DFT results

## trigonal BaCoAsO6 (P312)
SOGGA results
C44: 38.05 GPa
maximum local spin moment: 1.179 μ_B
VRH Poisson's ratio: 0.321
polycrystalline longitudinal sound velocity: 5.762 km/s
isotropic aggregate VS: 2.961 km/s
Debye temperature from elastic constants: 417.5 K

## tetragonal CaHfV2O8 (I-4m2)
PET-MAD-S 1.6 (machine-learned potential) results
C44: 52.62 GPa
VRH Poisson's ratio: 0.321
polycrystalline longitudinal sound velocity: 6.808 km/s
isotropic aggregate VS: 3.499 km/s
Debye temperature from elastic constants: 503.4 K

## trigonal MoAlN2 (P3m1)
PET-MAD-S 1.6 (machine-learned potential) results
C44: 87.11 GPa
VRH Poisson's ratio: 0.293
polycrystalline longitudinal sound velocity: 8.433 km/s
isotropic aggregate VS: 4.559 km/s
Debye temperature from elastic constants: 679.4 K

## rhombohedral Ta2W4Nb (R-3m)
PBEsol results
C44: 115.9 GPa
VRH Poisson's ratio: 0.329
polycrystalline longitudinal sound velocity: 4.843 km/s
isotropic aggregate VS: 2.443 km/s
Debye temperature from elastic constants: 321.2 K